Q: What does DFT-r2SCAN give for SrAl2SiSn [P3m1, No. 156]?
A: The ΔEf is -0.31 eV/atom.

Task: estimate the DFT-r2SCAN result for Sn7Ge3Si2 [P3m1, No. 156].
Answer: ΔEf 0.10 eV/atom